crystal  space group  functional  E_f [eV per atom]
trigonal Fe6MoTi2  P3m1  DFT (r2SCAN)  -0.08
trigonal Zn3Li2P2H2  P-3m1  DFT (r2SCAN)  -0.40
orthorhombic Hf2Si3Bi2  Pmmn  r2SCAN+rVV10  -0.35
orthorhombic Ga3Ir2Fe6V  Imm2  r2SCAN+rVV10  -0.22
monoclinic Mo3HfO6  P2_1/c  DFT (r2SCAN)  -2.27
tetragonal Mn2CaAs2  I4/mmm  DFT (r2SCAN)  -0.83
Ti3VFe2C  Fd-3m  DFT (r2SCAN)  -0.39
Fe3TiO6  Cm  r2SCAN+U  -2.03